Calculated properties

the transition state in the aqueous oxidation of the Si-H bond of Si(SiH3)(SnH3)(OH)-H (a cluster model of SiGeSn) by H2O2, 3 further explicit waters, etchant at 1 mol/L, one-step oxidation; at this point: Si-O forms, H-O forms, Si-H breaks and O-O breaks
functional: ωB97M-V/SMD//B3LYP-D4
Si–H(leaving group) Wiberg bond index: 0.72
IAO charge on the central Si atom: 0.81 e
charge of the departing H atom in the intrinsic atomic orbital basis: -0.14 e
Wiberg bond order of the Si–O bond being formed: 0.43

partially Br-exchanged AlN(10-10) (6.5 OH per nm² replaced by Br), originally with one OH on each top Al and one H on each top N, removal of one surface atom as AlBr3(g), 0.93 nm² supercell
functional: HSE06//r2SCAN+rVV10
remark: not checked against measurements; an upper bound; the starting surface has a lower form
energy required for removal at the least strongly held site found, any ligands being taken from the surface: 3.67 eV